DFT results

## BaO2 (space group Cmcm)
DFT (PBEsol) results
elastic Debye temperature: 206.9 K

## Al2BP3 (space group I-4m2, tetragonal)
DFT (r2SCAN) results
elastic Debye temperature: 655.5 K

## CaPbCl4 (space group P4/mmm)
DFT (PBEsol) results
elastic Debye temperature: 200.4 K

## Al2In3N3P2 (space group Cm, monoclinic)
PET-OMAD-S (machine-learned potential) results
elastic Debye temperature: 403.2 K

## CdCu2PbS2Se2 (space group Fmm2, orthorhombic)
DFT (PBEsol) results
elastic Debye temperature: 207.8 K

## Sn2SrTe3 (space group P-3m1, trigonal)
DFT (PBEsol) results
elastic Debye temperature: 211.7 K

## BiGaO3 (space group Pmc2_1, orthorhombic)
DFT (PBEsol) results
elastic Debye temperature: 352.9 K

## N3WY (space group P2_1/m, monoclinic)
DFT (r2SCAN) results
elastic Debye temperature: 346.1 K

## As4GaIn4P (space group Imm2, orthorhombic)
PET-OMat-S (machine-learned potential) results
elastic Debye temperature: 256.5 K

## MgO4S (space group Pmn2_1, orthorhombic)
PET-OMAD-S (machine-learned potential) results
elastic Debye temperature: 576.2 K

## Ga3AlSbAs3 (space group Amm2)
PET-MAD-S 1.6 (machine-learned potential) results
elastic Debye temperature: 313.7 K

## BaMg3O4 (space group Pm-3m, cubic)
rigid-ion Morse (force field) results
elastic Debye temperature: 497.4 K

## PdPtTa10 (space group C2/m, monoclinic)
EAM (force field) results
elastic Debye temperature: 247.6 K

## Br4Cl2CsLiZr (space group C2, monoclinic)
DFT (PBEsol) results
elastic Debye temperature: 119.2 K

## Pd5Ta (space group Cmmm, orthorhombic)
DFT (PBEsol) results
elastic Debye temperature: 352.3 K

## ZnSiN2 (space group I-42d)
DFT (PBEsol) results
elastic Debye temperature: 752.7 K

## C3N6Y2 (space group C2/m, monoclinic)
DFT (r2SCAN) results
elastic Debye temperature: 518.7 K

## MgSe2Zn (space group R3m, rhombohedral)
DFT (PBEsol) results
elastic Debye temperature: 249.9 K

## BiCuSrTe3 (space group P2_1/m, monoclinic)
DFT (PBEsol) results
elastic Debye temperature: 173.3 K

## Al2Ca2Se5 (space group Ima2, orthorhombic)
DFT (PBEsol) results
elastic Debye temperature: 257.6 K

## MnHgSeTe (space group Cm)
DFT (PBEsol) results
elastic Debye temperature: 144.9 K

## Na2O4SiSr (space group I-42m, tetragonal)
HISS results
elastic Debye temperature: 412.8 K

## AgCsH3 (space group I4/mmm, tetragonal)
DFT (r2SCAN) results
elastic Debye temperature: 164.9 K

## Sc4AsP2Te (space group Cmmm)
DFT (PBEsol) results
elastic Debye temperature: 436.2 K